Q: What does r²SCAN give for the Ca5(AsO4)3F (100) surface (space group P-1) (terminated by half a plane of Ca over 2 O, O and Ca3As3O4F)?
A: The half the trace of the surface stress tensor (tensile positive) is 0.7 N/m.

Q: What does r2SCAN+rVV10 give for CoNbTe2 (space group Cmce)?
A: The N(EF) including spin-orbit coupling is 0.55 per eV per atom.

Q: What does r²SCAN give for the SrPdIn4 (100) surface (space group Cmcm) (terminated by SrPdIn4 over SrPdIn4)?
A: The change in distance of the outermost Pd atoms from the slab midplane on relaxation is -0.14 Å and the change in distance of the outermost Sr atoms from the slab midplane on relaxation is 0.10 Å.

Task: estimate the r2SCAN+rVV10 with HSE06 band edges result for Cd vacancy in HgCd2S3 (space group Cmc21).
Answer: no. of unpaired e⁻ (charge +4) 0.00, no. of unpaired e⁻ (charge +3) 1, no. of unpaired e⁻ (charge +2) 0.00, no. of unpaired e⁻ (charge 0) 0.00 and no. of unpaired e⁻ (charge -2) 0.00

Task: estimate the r2SCAN with HSE06 band edges result for a Cl(O) center in Mg2HfO4 (space group C2/m) (Wyck. 4i, x/a = 0.45, y/b = 0, z/c = 0.21) (remark: further charges may be stable).
Answer: no. of unpaired e⁻ (charge +1) 0.00 and no. of unpaired e⁻ (charge 0) 1

Q: What does r²SCAN give for Ag2Cu2F7 (space group Fd-3m)?
A: The site-projected magnetic moment of Ag is 0.14 μB and the site-projected magnetic moment of Cu is 0.95 μB.

Task: estimate the r2SCAN+U result for the TaMoO4 (100) surface (space group I4_1md) (terminated by O over TaMoO2).
Answer: local magnetic moment of the topmost Mo atoms 1.60 μB

Task: estimate the r²SCAN result for a configurationally random alloy of AgInxAl1−xO2 (x = 0.233) (space group R-3m).
Answer: average In–O bond length 2.14 Å and average Al–O bond length 1.93 Å

Task: estimate the r2SCAN with HSE06 band edges result for a Te(i) center in BaTe4O9 (space group C2/c) (remark: further charges may be stable).
Answer: transition level ε(+4/+2) measured from the VBM 1.06 eV, transition level ε(+4/+2) measured down from the CBM 3.23 eV, transition level ε(+2/+1) measured from the VBM 1.61 eV, transition level ε(+2/+1) measured down from the CBM 2.69 eV, transition level ε(+1/0) measured from the VBM 1.74 eV and transition level ε(+1/0) measured down from the CBM 2.56 eV

Q: What does r²SCAN give for the thiospinel MnSc2S4 (111) surface (terminated by half a plane of Sc over Mn and 3 S)?
A: The occupied surface-state energy relative to the VBM is 0.50 eV and the half the trace of the surface stress tensor (tensile positive) is 0.0 N/m.

Task: estimate the r²SCAN result for the (10-11) surface of LaGaN (space group R-3m) (ending in Ga over N).
Answer: change in distance of the outermost Ga atoms from the slab midplane on relaxation 0.16 Å

Q: What does r²SCAN give for the Cd4BeS5 (132) surface (space group I-4) (terminated by S over Cd4BeS3, from the bulk band edges)?
A: The electron affinity is 4.3 eV.